Compound, Symmetry, System, Functional, Remark, Substitution energy [eV]
Ga2AlAs3, P3m1, "Fe substituting for Ga (site 1 of 2), 1 in 8", r2SCAN, -, 1.7
monoclinic disodium carbonate, -, "B_C center, on 1 of 8 sublattice sites", PET-OMat-S+D3(BJ) (machine-learned potential), -, -0.9
orthorhombic Pb3ZrTi2O9, Cmm2, "Al_Ti center, on 1 of 4 sublattice sites", PBE, -, 2.9
rhombohedral Ta2NbN3, R32, "vanadium dopant on a Ta site, on 1 of 8 sublattice sites", PET-OMAD-S (machine-learned potential), -, 0.2
SnGe5, P3m1, "Ga substituting for Sn, 1 in 4", LDA, -, -0.3
trigonal Ce2ZrS6, P-3m1, "Y_Ce center, on 1 of 8 sublattice sites", r2SCAN, -, 0.7
CdZn2S3, I-4m2, "As substituting for S (next to 2 Cd and 2 Zn), 1 in 15", r2SCAN, -, 2.5
monoclinic Ga3AsSb2, Cm, "Zn_Ga center (next to 2 As and 2 Sb), on 1 of 15 sublattice sites", PBEsol+D3, doubtful: it includes the strain energy of another functional's geometry, 0.4
orthorhombic Sc2InN3, Immm, "C_N center (site 1 of 2), in-plane biaxial strain of +2.4%, (001) orientation (pseudocubic {110}), 1-in-15 substitution", MACE-MPA-0 (machine-learned potential), -, 2.8
cubic ordered Cd0.25Zn0.75Se, P-43m, "In_Cd center, on 1 of 4 sublattice sites", LDA, doubtful: it includes the strain energy of another functional's geometry, 0.9
tetragonal CuCd2GaSe4, I-42m, "Pb_Ga center, on 1 of 4 sublattice sites", PW91, doubtful: it includes the strain energy of another functional's geometry, 1.1
tetragonal NaCuSe, P4/nmm, "Pb_Cu center, on 1 of 8 sublattice sites", PBEsol, -, 1.7